DFT results

* monoclinic Zn4SbP3Br4 (Cm): r²SCAN+D3(BJ) average distance from the Br site to its 2 nearest neighbors 2.432 Å